Simulation summary

At the DFT-r2SCAN level, TiGeO4 [P21/c] shows an electron effective mass at 18° from the normal to the bc plane of 0.84 mₑ, an electron mass 18° off the c-axis of 2.3 mₑ and an electron effective mass along [010] of 2.4 mₑ.